First-principles data

Within DFT-PBEsol, Ge11Si [Cm] (ε_biax = +1% in the (010) plane, all other strains zero) is found to have an average nearest-neighbor distance of 2.459 Å, a shortest Si–X distance (X in the first shell) of 2.433 Å and a maximum first-shell bond length around silicon of 2.439 Å.
As3Ga2In [Cm] ([100]–[010] shear strain: +4.5%) was studied in DFT-PBE, where its average nearest-neighbor distance equals 2.521 Å, its shortest Ga–X distance (X in the first shell) equals 2.466 Å and its maximum first-shell bond length around gallium equals 2.563 Å.
Within DFT-PBE, a sheet of ReSTe is found to have an average nearest-neighbor distance of 2.513 Å, a vertical distance between the top and bottom atoms of 3.525 Å, an a-axis lattice constant of 3.252 Å and a mean distance d_avg of the 3 nearest atoms from the Re site of 2.367 Å.
Within DFT-PBE, AsGa6P5 [P3m1] (ε_biax = +2% in the (0001) plane, all other strains zero) is found to have an average nearest-neighbor distance of 2.417 Å, a shortest As–X distance (X in the first shell) of 2.467 Å and a maximum first-shell bond length around arsenic of 2.504 Å.
Within DFT (r2SCAN), Ge2HfSi2Ti2Zr [Pm] (ε_biax = -3% in the (100) plane, all other strains zero) is found to have an average nearest-neighbor distance of 2.512 Å, a shortest Ti–X distance (X in the first shell) of 2.523 Å and a maximum first-shell bond length around titanium of 2.860 Å.
Within DFT-PBEsol, AlO3Sc [C2/m] (at the lattice parameters of ScGaO3) is found to have an average nearest-neighbor distance of 1.852 Å and a mean distance d_avg of the 4 nearest atoms from the Al site of 1.809 Å.
Fe4O9Ta2 [P-3c1] (ε_biax = +1.5% in the (0001) plane, all other strains zero) was studied in DFT-PBE, where its average nearest-neighbor distance equals 2.013 Å, its shortest Ta–X distance (X in the first shell) equals 1.927 Å and its maximum first-shell bond length around tantalum equals 2.153 Å.
Within DFT (LDA), Co4IrNi2 [Cm] ([100]–[010] shear strain: +1.8%) is found to have an average nearest-neighbor distance of 2.410 Å, a shortest Ir–X distance (X in the first shell) of 2.477 Å and a maximum first-shell bond length around iridium of 2.537 Å.
Within DFT (r2SCAN), Ga4B2N3As3 [Cm] (on the lattice of Ga4B2N3Sb3) is found to have an average nearest-neighbor distance of 1.940 Å and a mean first-shell distance at the As site of 2.839 Å.
InGaN2 [P3m1] (+1.5% uniaxial strain along [1-100], other dimensions held) was studied in DFT-PBEsol, where its average nearest-neighbor distance equals 2.000 Å, its shortest In–X distance (X in the first shell) equals 2.112 Å and its maximum first-shell bond length around indium equals 2.179 Å.
Ba2O6TiZr [Fm-3m] (-3.6% strain along [001], no Poisson relaxation) was studied in DFT-PBEsol, where its average nearest-neighbor distance equals 2.133 Å, its shortest Ti–X distance (X in the first shell) equals 1.901 Å and its maximum first-shell bond length around titanium equals 1.983 Å.
Within DFT-PBE, Pd2PtSi4Ti [Pm] ([010]–[001] shear strain: +4.5%) is found to have an average nearest-neighbor distance of 2.485 Å, a shortest Si–X distance (X in the first shell) of 2.465 Å and a maximum first-shell bond length around silicon of 2.797 Å.